First-principles data

r2SCAN+rVV10 run on one Y atom on a perfect, vacancy-free 1H-MoS2 ML sheet (freestanding), adsorption site, 81-atom periodic sheet finished: highest filled level relative to the vacuum (on the atom's side) = -3.96 eV, lowest empty level relative to the vacuum (on the atom's side) = -3.65 eV